With HISS, we obtain for In₂SbN [P4̄m2, no. 115] a calculated band gap of 0.00 eV.

With MACE-MPA-0 (machine-learned potential), we obtain for NiAuAgIn2 [P3m1] an elastic constant C44 of 24.10 GPa, a Poisson's ratio (Hill average) of 0.377, a longitudinal speed of sound in a polycrystal of 3.219 km/s, a transverse speed of sound in a polycrystal of 1.430 km/s and an elastic Debye temperature of 177.6 K.

With HISS, we obtain for MgYSn₂ [P4/mmm, no. 123] a density of states within about 0.2 eV of the Fermi level of 0.444 states/eV per atom, a mean Fermi velocity of 7.227 10⁵ m/s, a shear modulus (Hill average) of 24.32 GPa, a Young's modulus (Hill average) of 64.43 GPa, an elastic constant C11 of 77.13 GPa and an elastic constant C12 of 53.08 GPa.

Calculations on Cs₂ScCl₅ [P4/mmm, no. 123] with DFT-PBEsol yield a static dielectric constant of 7.5.

Calculations on IrPdCuGa [F4̄3m, no. 216] (+2% biaxial strain in (001), no Poisson relaxation) with rev-vdW-DF2 yield a lowest optical phonon at the zone centre (negative if imaginary) of 119.4 cm⁻¹.

Calculations on ZrIrCoAl [F4̄3m, no. 216] (biaxial ε∥ = +1.2%, (001) plane) with vdW-DF-cx yield a volume of 15.0 Å³/atom.

Calculations on HgTl₂PbBr₄ [C2/m, no. 12] (biaxial ε∥ = -1.5%, (010) plane) with DFT-r2SCAN yield a volume of 34.1 Å³/atom.

Calculations on ordered Mg₀.₂Zn₀.₈Se [I4̄m2, no. 119] with r2SCAN+D4 yield a calculated smallest direct gap of 2.126 eV.

With DFT (LDA), we obtain for Sc₅InN₆ [P3̄m1, no. 164] a calculated smallest direct gap of 1.167 eV.

With DFT-HSE06, we obtain for LaScNi₂Ga₂ [C2/m, no. 12] a volume of 18.4 Å³/atom.

With DSH, we obtain for ScSbO4 [P21/c] a calculated band gap of 5.31 eV.

With PET-MAD-S 1.6 (machine-learned potential), we obtain for Sc₅Y₃N₈ [P4mm, no. 99] a formation energy of -2.07 eV/atom.